Calculated properties

Crystal & Space group & System & Theory & Result \\
\hline
Al₃Ag₇ & P1̄ & Zn_Al (next to 12 Ag), 1 in 9 & DFT (r2SCAN) & lattice parameter along the a axis 4.105 Å; b-axis length 5.668 Å; lattice parameter c 7.544 Å; mean distance between the dopant and its 12 nearest neighbours 2.870 Å; per-atom volume change ΔV/V0 -0.135 % \\
2H-ScCuO2 & P63/mmc & Sr substituting for Sc, 1 in 8 & DFT (r2SCAN) & lattice parameter along the a axis 3.283 Å; lattice parameter c 11.36 Å; mean distance between the dopant and its 6 nearest neighbours 2.371 Å; per-atom volume change ΔV/V0 4.261 % \\